First-principles data

crystal  space group  case  functional  total magnetic moment per atom [μB/atom]
CoNiSi2  Pmm2  (110) surface, 6.6 Å film  LDA  0.00